When trigonal ordered YInSe₀.₅S₁.₅ (space group P3m1) is calculated with r2SCAN+rVV10, the second-order elastic constant C11 is 80.4 GPa, the second-order elastic constant C12 is 27.7 GPa, the second-order elastic constant C13 is 26.7 GPa, the second-order elastic constant C33 is 87.5 GPa, the second-order elastic constant C44 is 22.4 GPa and the second-order elastic constant C14 is -0.8 GPa.

We ran r2SCAN+rVV10 on triclinic C₉H₁₁AlO₂S (space group P1̄) and found that its second-order elastic constant C11 is 15.5 GPa, its second-order elastic constant C12 is 8.7 GPa, its second-order elastic constant C13 is 6.9 GPa, its second-order elastic constant C22 is 14.8 GPa, its second-order elastic constant C23 is 5.6 GPa and its second-order elastic constant C33 is 17.3 GPa.

When triclinic C₁₈H₁₇FO₄ (space group P1̄) is calculated with r2SCAN+rVV10, the electric field gradient Vzz at F is 27.0 ×10²¹ V/m² and the EFG asymmetry (F) is 0.20.

We ran r2SCAN+rVV10 shifted to the HSE06 gap on monoclinic C₁₇H₁₁IN₆ (space group Cc) and found that its n (E ∥ b, λ = 589 nm) is 2.09, its refractive index at 589 nm at 28° to the c axis is 2.14 and its index of refraction at 589 nm along a principal axis tilted 51° from a is 2.38.